Simulation summary

We ran DFT-LDA on CaZrGe₂O₇ (space group C2) and found that its theoretical energy band gap is 4.09 eV.